Q: What does r2SCAN+rVV10 give for the (10-10) surface plane of kotulskite (PdTe) (P6<sub>3</sub>/mmc, #194) (7.2 Å film) (remark: doubtful: it includes the strain energy of another functional's geometry)?
A: The surface energy per unit area is 0.61 J/m².

Q: What does HSE12 give for an As1 In2 P1(010) slab (Cm, #8) (6.3 Å film) (remark: doubtful: it includes the strain energy of another functional's geometry)?
A: The surface energy per unit area is 0.67 J/m².

Q: What does PBEsol give for a Bi1 In1 Sn1(11-20) slab (P3m1, #156) (5.1 Å film)?
A: The surface energy per unit area is 0.40 J/m².

Task: estimate the PBEsol result for a Ba1 Ga1 Pd2(10-10) slab (P6<sub>3</sub>/mmc, #194) (3.8 Å film).
Answer: surface energy per unit area 1.18 J/m²

Q: What does r2SCAN give for a Mg2 Sc1 Zn1(100) slab (I4/mmm, #139) (4.5 Å film)?
A: The surface energy per unit area is 1.08 J/m².

Q: What does HSEsol give for a Ba3 Cl2 Si1(100) slab (Immm, #71) (9.4 Å film) (remark: doubtful: it includes the strain energy of another functional's geometry)?
A: The surface energy per unit area is 0.54 J/m².

Task: estimate the MACE-MPA-0 (machine-learned potential) result for a Ba2 Hf1 O1 S3(010) slab (Immm, #71) (10.0 Å film).
Answer: surface energy per unit area 0.53 J/m²

Q: What does PBEsol give for a Bi1 Sc1 Se3(010) slab (P2<sub>1</sub>/m, #11) (7.9 Å film)?
A: The surface energy per unit area is 0.52 J/m².

Q: What does r2SCAN give for an Ag1 Ba1 P1(11-20) slab (P6<sub>3</sub>/mmc, #194) (4.4 Å film)?
A: The surface energy per unit area is 0.74 J/m².

Q: What does SG4 give for an Al4 La1 Nb2(100) slab (I4/mmm, #139) (7.0 Å film) (remark: doubtful: it includes the strain energy of another functional's geometry)?
A: The surface energy per unit area is 1.81 J/m².

Q: What does LAK give for an Al1 Cs1 Te2(100) slab (I4/mcm, #140) (4.5 Å film) (remark: doubtful: it includes the strain energy of another functional's geometry)?
A: The surface energy per unit area is 0.23 J/m².

Task: estimate the r2SCAN result for the (11-20) surface of TaSnSe2 (P-6m2) (5.1 Å film).
Answer: surface energy per unit area 0.87 J/m²

Task: estimate the PET-OMat-S (machine-learned potential) result for a Ca1 La2 Ni2(100) slab (Cmmm, #65) (4.1 Å film).
Answer: surface energy per unit area 0.70 J/m²

Task: estimate the PBEsol+SOC result for a B1 Co1(110) slab (Pnma, #62) (3.9 Å film).
Answer: surface energy per unit area 3.07 J/m²

Q: What does r2SCAN give for a Br2 Po2 Th1(001) slab (C2/m, #12) (13.5 Å film) (remark: doubtful: it includes the strain energy of another functional's geometry)?
A: The surface energy per unit area is 0.07 J/m².

Q: What does PET-OMAD-S (machine-learned potential) give for the (001) surface of Ba3Sr (Cmcm) (10.3 Å film)?
A: The surface energy per unit area is 0.23 J/m².

Task: estimate the SG4 result for a Bi2 Co2 Sc1 Ta1(010) slab (Pmn2<sub>1</sub>, #31) (8.6 Å film) (remark: doubtful: it includes the strain energy of another functional's geometry).
Answer: surface energy per unit area 1.93 J/m²

Task: estimate the r2SCAN result for a Hf1 Pd2 Zr3(110) slab (P4mm, #99) (9.3 Å film).
Answer: surface energy per unit area 1.85 J/m²

Task: estimate the PBEsol result for the (100) surface of YOs2Si2 (I4/mmm) (6.2 Å film).
Answer: surface energy per unit area 2.65 J/m²

Task: estimate the PET-MAD-S 1.6 (machine-learned potential) result for a Mg1 Ti1 Zn2(110) slab (Fm-3m, #225) (4.5 Å film).
Answer: surface energy per unit area 1.10 J/m²

Q: What does PBEsol give for the (010) surface of Au2GaSn2 (Cmc21) (6.5 Å film)?
A: The surface energy per unit area is 0.59 J/m².

Q: What does MACE-MPA-0 (machine-learned potential) give for an Al4 Cu1 Ni2(11-20) slab (R-3m, #166) (6.1 Å film)?
A: The surface energy per unit area is 1.41 J/m².

Q: What does PBEsol give for a Ba2 Bi2 O2 Te3(010) slab (C2/m, #12) (8.7 Å film)?
A: The surface energy per unit area is 0.49 J/m².

Q: What does PBEsol give for the (001) surface of Fe2AgS3 (P21/c) (10.6 Å film) (remark: doubtful)?
A: The surface energy per unit area is 0.52 J/m².